[optB88-vdW//rev-vdW-DF2] BH2Cl/Mo(110) (remark: the same calculation in rev-vdW-DF2 missed its lab check): adsorption energy (negative values indicate binding) = -2.60 eV, formation energy taking BH3(g), HCl(g) and H2(g) as reference states = -3.56 eV
[r²SCAN+rVV10] MeNH2 adsorbed on Ru(0001), with a full layer of H in fcc hollows, coverage 0.99 per nm², intact (remark: not checked against measurements): E_ads (negative for stable adsorption) = -0.61 eV
[HSE06-D3//r²SCAN+rVV10] HNEtMe adsorbed on amorphous SiO2 with 4.1 OH per nm², coverage 0.69 per nm², intact (remark: the same calculation in r2SCAN+rVV10 missed its lab check; one small patch, and a learned potential made the glass; the surface is metastable, as it has a lower form; at best metastable, as a reacted form is lower in r2SCAN+rVV10): E_ads (negative for stable adsorption) = -1.09 eV
[optB88-vdW//rev-vdW-DF2] Co(iPr-amd)2 adsorbed on Si-terminated CoSi2(111) precovered with 16.1 Si per nm², 1.49 nm² cell, iPr-amd: N,N'-diisopropylacetamidinate (remark: the same calculation in rev-vdW-DF2 missed its lab check on clean surfaces): adsorption energy (negative values indicate binding) = -1.90 eV
[ωB97M-V//r²SCAN+rVV10] AlMe2(OiPr) adsorbed on fluorinated α-Al2O3(0001), with 15.3 bridging F per nm², coverage 0.73 per nm², intact (remark: not checked against measurements; counts from the monomer, though the vapour can be largely dimers): E_ads (negative for stable adsorption) = -0.57 eV
[RPBE-D3//r²SCAN+rVV10] AlCl3 adsorption complex on hydroxylated wz-ZnO(10-10) (3.0 terminal OH/nm², 3.0 bridging OH/nm², 3.0 H2O/nm²), coverage 0.75 per nm², intact (remark: not checked against measurements; counts from the monomer, though the vapour can be largely dimers; a bond of the surface opens): E_ads (negative for stable adsorption) = -2.13 eV
[HSE06-D3//r²SCAN+rVV10] acetic acid adsorbed on amorphous HfO2 with 6.7 OH per nm², coverage 0.84 per nm², intact (remark: not checked against measurements; one small patch, and a learned potential made the glass): E_ads (negative for stable adsorption) = -1.31 eV
[HSE06-D3//r²SCAN+rVV10] CO on GaN(0001) where each top Ga atom carries either NH2 (three in four) or NH3 (one in four), coverage 0.95 per nm², intact (remark: not checked against measurements; the slab has an unscreened polarization field): E_ads (negative for stable adsorption) = -0.14 eV
[RPA@PBEsol//r²SCAN+rVV10] AlMe2Cl adsorbed on β-Si3N4(0001) with 6.0 Si-H and 6.0 NH per nm², coverage 0.67 per nm², intact (remark: not checked against measurements; counts from the monomer, though the vapour can be largely dimers): E_ads (negative for stable adsorption) = -0.94 eV
[r²SCAN+rVV10] HfCp2Cl2 adsorbed on hydroxylated anatase TiO2(001), with 4.7 terminal OH per nm², coverage 0.78 per nm², intact (remark: not checked against measurements; the real surface's reconstruction is left out): E_ads (negative for stable adsorption) = -0.96 eV
[CCSD(T)-corrected RPA+rSE//r²SCAN+rVV10] SiMe3Cl adsorbed on Si(100)-(2×1), with one Cl on each dimer atom, coverage 0.85 per nm², intact (remark: not checked against measurements): E_ads (negative for stable adsorption) = -0.29 eV
[r²SCAN+rVV10//rev-vdW-DF2] Ni(dmap)2 adsorbed on Ni-terminated δ-Ni2Si(100) (axes b < a < c) precovered with 5.1 I per nm², 1.57 nm² cell, dmap: 1-dimethylamino-2-propoxide (remark: the same calculation in rev-vdW-DF2 missed its lab check on clean surfaces): adsorption energy (negative values indicate binding) = -1.30 eV
[RPBE//rev-vdW-DF2] atomic Cl adsorbed on Ni/Si-terminated NiSi(111) precovered with 1.9 acac per nm², 1.54 nm² cell, acac: acetylacetonate (remark: the same calculation in rev-vdW-DF2 missed its lab check on clean surfaces): adsorption energy (negative values indicate binding) = -3.37 eV